Computed values

orthorhombic ScRuNiZn [Pmmm, No. 47] by DFT-PBEsol -> lowest optical phonon at the zone centre (negative if imaginary) 123.4 cm⁻¹
trigonal Hf2MoSiC4 [P3m1, No. 156], uniaxial [1-100] strain of +2.25% by r2SCAN-L -> volume 13.8 Å³/atom